Computed values

| compound | symmetry | method | result |
|---|---|---|---|
| Ba₂Cu₂FeO₆ | C2/m, no. 12 | r²SCAN+U | ρ × λ (worst axis) 169 ×10⁻¹⁶ Ω m²; spin polarization of the current 100 % |
| Ba10Sb4O3 | I4/mmm | r²SCAN+rVV10 | ρ × λ (worst axis) 203 ×10⁻¹⁶ Ω m² |